DFT results

r2SCAN+rVV10 run on triclinic Ag₃Au₅S₄ in P1, triclinic finished: ΔH_f = -0.10 eV per atom
r2SCAN run on rhombohedral Ba₅Mn₂Te₂F₁₀ in R3̄m, rhombohedral finished: ΔH_f = -3.39 eV per atom
r2SCAN+rVV10 run on laurionite-type barium hydroxychloride finished: ΔH_f = -2.41 eV per atom [measured: BaCl2Ba(OH)2 (phase not stated): formation enthalpy -1824.4 kJ/mol (298 K)]
r2SCAN+rVV10 run on triclinic Pd₃As₅Br₂₁ in P1̄, triclinic finished: ΔH_f = -0.43 eV per atom
r2SCAN run on Hg2WO4 in C2/c finished: ΔH_f = -1.50 eV per atom [measured: Hg2WO4 (phase not stated): formation enthalpy -958 kJ/mol (298 K)]
r2SCAN run on monoclinic CsAu₃P₆ in P2/m, monoclinic finished: ΔH_f = -0.32 eV per atom
r2SCAN run on tetragonal RaMgPt₂ in I4/mcm, tetragonal finished: ΔH_f = -0.36 eV per atom
r2SCAN run on NiO in P63/mmc finished: ΔH_f = -1.10 eV per atom [measured: NiO (NaCl type, Fm-3m): formation enthalpy -58.4 kcal/mol (298 K)]
r2SCAN+U run on tetragonal KLi₂CrF₆ in P4mm, tetragonal finished: ΔH_f = -3.06 eV per atom
r2SCAN run on tetragonal LuFe₄As₂ in P4₂/mnm, tetragonal finished: ΔH_f = -0.41 eV per atom
r2SCAN run on monoclinic SrTiN₂ in P2₁/c, monoclinic finished: ΔH_f = -1.52 eV per atom
r2SCAN run on weissbergite (TlSbS2) in P-1 finished: ΔH_f = -0.40 eV per atom